DFT results

Within hybrid DFT (HSE06), an As vacancy close to the interface between Al2O3 and the As-terminated In0.5Ga0.5As(001) surface (3.8 Å into the In0.5Ga0.5As from interface 1, the upper As-terminated (001) face of In0.5Ga0.5As against Al2O3, at a site bonded to 2 Ga + 2 In) (remark: one site in one model; shallow levels aren't counted; includes a wider rearrangement of the stack) is found to have a stable defect charge at EF − EV = 0, with EV that of In0.5Ga0.5As of 1 e and a stable charge q at the In0.5Ga0.5As conduction-band edge Fermi level position of -1 e.